Calculated properties

compound  space group  method  result
Tb2Mg intermetallic  No. 139  r2SCAN  plasma energy 2.88 eV; rms band velocity at the Fermi level 3.19 ×10⁵ m/s; ρ_0λ product 20.1 ×10⁻¹⁶ Ω m²; minimum plasma frequency 2.60 eV; largest intraband plasma frequency 3.01 eV; resistivity–mean free path product along the best axis 18.3 ×10⁻¹⁶ Ω m²
TaSe2S  No. 63  r2SCAN+rVV10  plasma energy 3.90 eV; rms band velocity at the Fermi level 5.76 ×10⁵ m/s; ρ_0λ product 19.5 ×10⁻¹⁶ Ω m²; minimum plasma frequency 1.24 eV; largest intraband plasma frequency 5.04 eV; resistivity–mean free path product along the best axis 11.3 ×10⁻¹⁶ Ω m²
La6ZnIn2 intermetallic  No. 189  r2SCAN  plasma energy 2.24 eV; rms band velocity at the Fermi level 2.70 ×10⁵ m/s; ρ_0λ product 29.9 ×10⁻¹⁶ Ω m²; minimum plasma frequency 1.64 eV; largest intraband plasma frequency 3.11 eV; resistivity–mean free path product along the best axis 17.2 ×10⁻¹⁶ Ω m²
Y4SnBi2 intermetallic  No. 122  r2SCAN+rVV10  plasma energy 1.70 eV; rms band velocity at the Fermi level 2.86 ×10⁵ m/s; ρ_0λ product 52.9 ×10⁻¹⁶ Ω m²; minimum plasma frequency 1.67 eV; largest intraband plasma frequency 1.71 eV; resistivity–mean free path product along the best axis 52.8 ×10⁻¹⁶ Ω m²
Sc2MgZn3  P4/mmm  r2SCAN  plasma energy 4.36 eV; rms band velocity at the Fermi level 5.06 ×10⁵ m/s; ρ_0λ product 14.6 ×10⁻¹⁶ Ω m²; minimum plasma frequency 4.33 eV; largest intraband plasma frequency 4.40 eV; resistivity–mean free path product along the best axis 14.3 ×10⁻¹⁶ Ω m²
Ir2ZnGe  P4/mmm  r2SCAN  plasma energy 4.78 eV; rms band velocity at the Fermi level 6.00 ×10⁵ m/s; ρ_0λ product 16.2 ×10⁻¹⁶ Ω m²; minimum plasma frequency 4.50 eV; largest intraband plasma frequency 5.29 eV; resistivity–mean free path product along the best axis 12.6 ×10⁻¹⁶ Ω m²
Y2Ru5ZnB2  P4/mbm  r2SCAN  plasma energy 3.67 eV; rms band velocity at the Fermi level 2.93 ×10⁵ m/s; ρ_0λ product 12.6 ×10⁻¹⁶ Ω m²; minimum plasma frequency 2.51 eV; largest intraband plasma frequency 5.27 eV; resistivity–mean free path product along the best axis 6.91 ×10⁻¹⁶ Ω m²
vanadium iron silicide (VFe3Si4)  No. 146  r2SCAN  plasma energy 1.29 eV; rms band velocity at the Fermi level 1.27 ×10⁵ m/s; ρ_0λ product 40.8 ×10⁻¹⁶ Ω m²; minimum plasma frequency 1.07 eV; largest intraband plasma frequency 1.39 eV; resistivity–mean free path product along the best axis 35.3 ×10⁻¹⁶ Ω m²
hafnium nickel phosphide (Hf2NiP2)  No. 194  r2SCAN  plasma energy 2.60 eV; rms band velocity at the Fermi level 5.44 ×10⁵ m/s; ρ_0λ product 42.3 ×10⁻¹⁶ Ω m²; minimum plasma frequency 2.55 eV; largest intraband plasma frequency 2.63 eV; resistivity–mean free path product along the best axis 41.1 ×10⁻¹⁶ Ω m²
Sr3Ca2Rh2 intermetallic  No. 12  r2SCAN  plasma energy 2.88 eV; rms band velocity at the Fermi level 4.52 ×10⁵ m/s; ρ_0λ product 27.8 ×10⁻¹⁶ Ω m²; minimum plasma frequency 2.32 eV; largest intraband plasma frequency 3.34 eV; resistivity–mean free path product along the best axis 21.2 ×10⁻¹⁶ Ω m²
calcium tin antimonide (Ca4SnSb)  No. 123  r2SCAN  plasma energy 2.41 eV; rms band velocity at the Fermi level 3.89 ×10⁵ m/s; ρ_0λ product 33.9 ×10⁻¹⁶ Ω m²; minimum plasma frequency 2.33 eV; largest intraband plasma frequency 2.55 eV; resistivity–mean free path product along the best axis 30.0 ×10⁻¹⁶ Ω m²
ScPdPtGa intermetallic  No. 216  r2SCAN  plasma energy 5.99 eV; rms band velocity at the Fermi level 6.99 ×10⁵ m/s; ρ_0λ product 9.75 ×10⁻¹⁶ Ω m²
Au2InGa2 intermetallic  No. 194  r2SCAN  plasma energy 6.44 eV; rms band velocity at the Fermi level 9.96 ×10⁵ m/s; ρ_0λ product 12.6 ×10⁻¹⁶ Ω m²; minimum plasma frequency 4.53 eV; largest intraband plasma frequency 7.21 eV; resistivity–mean free path product along the best axis 10.2 ×10⁻¹⁶ Ω m²
barium copper silver arsenide (BaCuAgAs2)  No. 119  r2SCAN  plasma energy 2.61 eV; rms band velocity at the Fermi level 4.24 ×10⁵ m/s; ρ_0λ product 33.8 ×10⁻¹⁶ Ω m²; minimum plasma frequency 2.56 eV; largest intraband plasma frequency 2.71 eV; resistivity–mean free path product along the best axis 28.6 ×10⁻¹⁶ Ω m²
Mn2Ti Laves phase  -  r2SCAN  plasma energy 1.99 eV; rms band velocity at the Fermi level 1.92 ×10⁵ m/s; ρ_0λ product 26.1 ×10⁻¹⁶ Ω m²; minimum plasma frequency 1.51 eV; largest intraband plasma frequency 2.70 eV; resistivity–mean free path product along the best axis 14.7 ×10⁻¹⁶ Ω m²
TiPd3In intermetallic  No. 15  r2SCAN  plasma energy 2.70 eV; rms band velocity at the Fermi level 2.86 ×10⁵ m/s; ρ_0λ product 20.9 ×10⁻¹⁶ Ω m²; minimum plasma frequency 2.09 eV; largest intraband plasma frequency 3.25 eV; resistivity–mean free path product along the best axis 15.7 ×10⁻¹⁶ Ω m²
calcium ruthenium iridium boride (Ca2Ru3Ir2B4)  No. 69  r2SCAN  plasma energy 3.25 eV; rms band velocity at the Fermi level 3.11 ×10⁵ m/s; ρ_0λ product 16.7 ×10⁻¹⁶ Ω m²; minimum plasma frequency 2.92 eV; largest intraband plasma frequency 3.71 eV; resistivity–mean free path product along the best axis 14.5 ×10⁻¹⁶ Ω m²
WRhPt4  Pmmm  r2SCAN  plasma energy 5.14 eV; rms band velocity at the Fermi level 4.77 ×10⁵ m/s; ρ_0λ product 9.63 ×10⁻¹⁶ Ω m²; minimum plasma frequency 3.13 eV; largest intraband plasma frequency 7.15 eV; resistivity–mean free path product along the best axis 5.17 ×10⁻¹⁶ Ω m²
magnesium cobalt arsenide (Mg2Co12As7)  No. 174  r2SCAN  plasma energy 1.49 eV; rms band velocity at the Fermi level 2.18 ×10⁵ m/s; ρ_0λ product 53.3 ×10⁻¹⁶ Ω m²; minimum plasma frequency 0.98 eV; largest intraband plasma frequency 2.17 eV; resistivity–mean free path product along the best axis 27.1 ×10⁻¹⁶ Ω m²
Sr2BiSnO6  P21/c  r2SCAN  plasma energy 2.22 eV; rms band velocity at the Fermi level 3.77 ×10⁵ m/s; ρ_0λ product 39.0 ×10⁻¹⁶ Ω m²; minimum plasma frequency 2.01 eV; largest intraband plasma frequency 2.45 eV; resistivity–mean free path product along the best axis 32.2 ×10⁻¹⁶ Ω m²
tantalum nickel boride (TaNi2B2)  No. 139  r2SCAN  plasma energy 5.15 eV; rms band velocity at the Fermi level 4.86 ×10⁵ m/s; ρ_0λ product 10.3 ×10⁻¹⁶ Ω m²; minimum plasma frequency 4.18 eV; largest intraband plasma frequency 6.67 eV; resistivity–mean free path product along the best axis 6.48 ×10⁻¹⁶ Ω m²
americium zinc phosphide (AmZn3P3)  No. 63  r2SCAN  plasma energy 2.06 eV; rms band velocity at the Fermi level 2.80 ×10⁵ m/s; ρ_0λ product 36.2 ×10⁻¹⁶ Ω m²; minimum plasma frequency 0.30 eV; largest intraband plasma frequency 2.55 eV; resistivity–mean free path product along the best axis 23.8 ×10⁻¹⁶ Ω m²
Y3Se2S2  C2/m  r2SCAN+rVV10  plasma energy 3.22 eV; rms band velocity at the Fermi level 6.40 ×10⁵ m/s; ρ_0λ product 31.1 ×10⁻¹⁶ Ω m²; minimum plasma frequency 2.63 eV; largest intraband plasma frequency 3.97 eV; resistivity–mean free path product along the best axis 21.1 ×10⁻¹⁶ Ω m²
silver palladium selenide (AgPdSe4)  No. 10  r2SCAN  plasma energy 3.64 eV; rms band velocity at the Fermi level 5.09 ×10⁵ m/s; ρ_0λ product 20.2 ×10⁻¹⁶ Ω m²; minimum plasma frequency 2.07 eV; largest intraband plasma frequency 4.24 eV; resistivity–mean free path product along the best axis 15.1 ×10⁻¹⁶ Ω m²
ZrTiAu4  P4/mmm  r2SCAN  plasma energy 2.34 eV; rms band velocity at the Fermi level 3.33 ×10⁵ m/s; ρ_0λ product 32.4 ×10⁻¹⁶ Ω m²; minimum plasma frequency 1.50 eV; largest intraband plasma frequency 2.67 eV; resistivity–mean free path product along the best axis 25.2 ×10⁻¹⁶ Ω m²
Mg5Sr2As3N2  No. 139  r2SCAN  plasma energy 1.98 eV; rms band velocity at the Fermi level 2.90 ×10⁵ m/s; ρ_0λ product 37.8 ×10⁻¹⁶ Ω m²; minimum plasma frequency 1.07 eV; largest intraband plasma frequency 2.30 eV; resistivity–mean free path product along the best axis 28.0 ×10⁻¹⁶ Ω m²
lanthanum bismuth sulfide (La5BiS4)  No. 139  r2SCAN+rVV10  plasma energy 4.22 eV; rms band velocity at the Fermi level 6.32 ×10⁵ m/s; ρ_0λ product 18.3 ×10⁻¹⁶ Ω m²; minimum plasma frequency 3.94 eV; largest intraband plasma frequency 4.36 eV; resistivity–mean free path product along the best axis 16.4 ×10⁻¹⁶ Ω m²
scandium zirconium nickel telluride (Sc3Zr3NiTe2)  No. 189  r2SCAN  plasma energy 1.81 eV; rms band velocity at the Fermi level 2.00 ×10⁵ m/s; ρ_0λ product 35.7 ×10⁻¹⁶ Ω m²; minimum plasma frequency 0.90 eV; largest intraband plasma frequency 2.87 eV; resistivity–mean free path product along the best axis 15.9 ×10⁻¹⁶ Ω m²
RhAcSbO  No. 129  r2SCAN  plasma energy 3.25 eV; rms band velocity at the Fermi level 5.18 ×10⁵ m/s; ρ_0λ product 24.6 ×10⁻¹⁶ Ω m²; minimum plasma frequency 0.27 eV; largest intraband plasma frequency 3.98 eV; resistivity–mean free path product along the best axis 16.4 ×10⁻¹⁶ Ω m²
ordered Hf0.375Zr0.625N  No. 166  r2SCAN  plasma energy 7.39 eV; rms band velocity at the Fermi level 8.87 ×10⁵ m/s; ρ_0λ product 8.32 ×10⁻¹⁶ Ω m²; minimum plasma frequency 7.03 eV; largest intraband plasma frequency 7.57 eV; resistivity–mean free path product along the best axis 8.03 ×10⁻¹⁶ Ω m²
TaPt2Zn intermetallic  No. 123  r2SCAN  plasma energy 5.89 eV; rms band velocity at the Fermi level 7.97 ×10⁵ m/s; ρ_0λ product 11.9 ×10⁻¹⁶ Ω m²; minimum plasma frequency 5.75 eV; largest intraband plasma frequency 6.15 eV; resistivity–mean free path product along the best axis 11.8 ×10⁻¹⁶ Ω m²
rubidium cerium protactinium sulfide (Rb3Ce2PaS6)  No. 12  r2SCAN+rVV10  plasma energy 0.81 eV; rms band velocity at the Fermi level 1.15 ×10⁵ m/s; ρ_0λ product 105 ×10⁻¹⁶ Ω m²; minimum plasma frequency 0.70 eV; largest intraband plasma frequency 0.91 eV; resistivity–mean free path product along the best axis 84.1 ×10⁻¹⁶ Ω m²